Task: estimate the r2SCAN result for an O atom (bonded to 3 In and 1 Zn; to 2 In and 1 Zn without the defect; 2.51 Å from the defect) at interstitial H (charge -1; as H on metal; nearest metals In at 1.9 Å, In at 2.2 Å, Ga at 2.6 Å, Ga at 2.6 Å and Zn at 2.8 Å) in a-InGaZnO₄ (remark: not checked against measurements; a learned potential made the glass; usually not the lowest form at this charge; without the cell's charged background, about 0.2 eV higher per unit of positive charge; with the core hole its sign may differ).
Answer: initial-state O 1s binding-energy shift (relative to its element's mean in the defect-free film) -0.57 eV and initial-state O 1s binding-energy shift (relative to the same atom without the defect) -0.35 eV